HSE06 hybrid DFT gives NbGa (space group Cmcm) (remark: without LO-TO splitting) an ω_max(Γ) of 304 1/cm.

r2SCAN meta-GGA predicts that TiNiPd2 (space group P4/mmm) (at 3 GPa) (remark: without LO-TO splitting) has an ω_max(Γ) of 238 1/cm.